Calculated properties

At the DFT-r2SCAN level, rhombohedral Be3CdHg3S7 (space group No. 160) (under uniaxial strain of +1% in the [0001] direction) shows a length of lattice vector a of 3.796 angstrom, a cell parameter along the c axis of 69.44 angstrom, a crystal density of 5.553 g/cm^3, an avg. NN distance rNN of 2.271 angstrom, a shortest Hg nearest-neighbour distance of 2.464 angstrom and a longest Hg–neighbour distance in the first coordination sphere of 2.552 angstrom. At the optB88-vdW level, tetragonal MnPt9Au2 (space group No. 123) (biaxial ε∥ = +1.5%, (100) plane) shows a magnetization M of 0.38 μB per atom. According to DFT-r2SCAN, TiPd (space group P4/nmm) (on the lattice of TiAg) has a bulk modulus B of 68 GPa. According to DFT-r2SCAN, monoclinic Cr4Mo3 (space group No. 12) ((001)-plane biaxial strain: +2.25%, cell clamped out of plane) has an avg. NN distance rNN of 2.586 angstrom, a shortest Mo nearest-neighbour distance of 2.610 angstrom and a longest Mo–neighbour distance in the first coordination sphere of 3.067 angstrom. According to HSE06+D3(BJ), orthorhombic H4Hg2As2BrCl (space group No. 25) (remark: doubtful: it includes the strain energy of another functional's geometry) has an E_f of -0.18 eV/atom. According to PET-OMat-S (machine-learned potential), PtMn8 (space group I4/mmm) has a lowest q = 0 optical phonon frequency ν_opt (minus sign if imaginary) of 98.61 cm^-1. At the LAK level, IrSn (space group R-3m) shows a DOS within ~0.2 eV of EF of 0.504 states/eV per atom, a mean Fermi speed of 5.896 10⁵ m/s and a relative energy vs. the P63/mmc polymorph of 367.8 meV/atom. According to DFT (LDA), Rb2AgLaCl6 (space group Fm-3m) has a volume of 30.0 Å^3/atom. At the PBEsol+D3(BJ) level, HBr phase III (space group Cmc21) shows a hole effective mass (harmonic mean over directions) of 1.237 m0. According to MS1, rhombohedral Hf2InN (space group No. 166) has a DOS within ~0.2 eV of EF of 0.356 states/eV per atom. At the PBEsol+SOC level, rhombohedral Fe6ZrGe4 (space group No. 166) (moments aligned in the same direction) shows a magnetization M of 0.93 μB per atom. According to HSE06+D3, triclinic C11H13ClN2O (space group No. 2) (ε = +1.5% along [100], all other strain components zero) (remark: doubtful) has a conduction-band effective mass of 4.62 m0. At the SevenNet-0 (machine-learned potential) level, monoclinic AlAu7 (space group No. 10) shows a GH of 5.91 GPa, an E_VRH of 17.45 GPa, a Poisson's ratio νH in the Hill approximation of 0.478, an isotropic aggregate VP of 2.908 km s⁻¹, a vt (polycrystal) of 0.600 km s⁻¹ and an elastic Debye temperature θD of 78.20 K. At the DFT-PBEsol level, cubic Y3AlN (space group No. 221) shows a volume of 21.0 Å^3/atom. At the HSE06+D3(BJ) level, 6R-TaSe2 (space group R3m) (+1% uniaxial strain along [11-20]) shows a DOS within ~0.2 eV of EF of 0.439 states/eV per atom, a ΔE vs. the undeformed cell of 1.031 meV/atom and a σ (uniaxial, tension positive) of 1.660 GPa. According to DFT-HSE06, tetragonal KRb3Li4Te4 (space group No. 107) has a length of lattice vector a of 6.953 angstrom, a cell parameter along the c axis of 15.82 angstrom, a crystal density of 3.619 g/cm^3, an avg. NN distance rNN of 3.115 angstrom, a shortest Rb nearest-neighbour distance of 3.626 angstrom and a longest Rb–neighbour distance in the first coordination sphere of 3.780 angstrom. At the DFT-r2SCAN level, BaCdS2O8 (space group R-3) shows a calculated energy band gap of 5.30 eV. At the DFT-r2SCAN level, YCuO3 (space group Pm-3m) shows an E_f of -2.11 eV/atom. At the r²SCAN-L level, trigonal NbMoSe4 (space group No. 164) (remark: doubtful: it includes the strain energy of another functional's geometry) shows an E_f of -0.82 eV/atom. At the GW (G₀W₀@r²SCAN) level, palmierite-type Ba3V2O8 (biaxial ε∥ = -2%, (0001) plane) shows a calculated energy band gap of 6.29 eV. In experiments on unstrained Ba3V2O8 (rhombohedral, R-3m), the optical gap is 4.0 eV (fundamental absorption boundary, optical absorption). According to DFT-HSE06, cubic WZn6 (space group No. 225) has a volume of 16.3 Å^3/atom. According to OFR2, tetragonal Y2InGa2As5 (space group No. 107) has an E_f of -0.64 eV/atom. At the BEEF-vdW level, trigonal La2Y3LuO9 (space group No. 156) shows a calculated energy band gap of 4.13 eV. According to PBE0-1/3+SOC, rhombohedral RbIBr2 (space group No. 166) (at the lattice parameters of KIBr2) has a calculated energy band gap of 4.06 eV. According to optPBE-vdW, monoclinic Fe2Pt3Mn2 (space group No. 12) (remark: not the ground state) has a DOS within ~0.2 eV of EF of 0.866 states/eV per atom, a spin polarization P close to the Fermi level of -4.31 % and a largest atomic spin magnetic moment of 3.423 Bohr magnetons. At the MACE-MPA-0 (machine-learned potential) level, monoclinic SnSi3O8 (space group No. 5) shows a GH of 22.08 GPa, an E_VRH of 53.22 GPa, a Poisson's ratio νH in the Hill approximation of 0.205, an isotropic aggregate VP of 4.696 km s⁻¹, a vt (polycrystal) of 2.860 km s⁻¹ and an elastic Debye temperature θD of 366.1 K. According to DFT-HSE06, LaMn2SiN (space group Cmcm) (+1.5% uniaxial strain along [100], other dimensions held) has a largest atomic spin magnetic moment of 3.935 Bohr magnetons. At the MACE-MPA-0 (machine-learned potential) level, rhombohedral PtCoSi4 (space group No. 166) shows an E_f of -0.44 eV/atom. At the DFT-PBEsol level, Zr2Hf4TaMoGe4 (space group I4mm) shows a volume of 18.2 Å^3/atom. According to DFT-PBEsol, Au2InGaSe2Te2 (space group C2) has an average of the 4 shortest interatomic distances from the Au site of 2.651 angstrom. At the DFT-PBEsol level, cubic UPt2In (space group No. 225) (remark: not the ground state) shows a bulk modulus B of 162 GPa. According to LAK, Ge3Pb4C5 (space group P3m1) has a DOS within ~0.4 eV of EF of 0.290 states/eV per atom.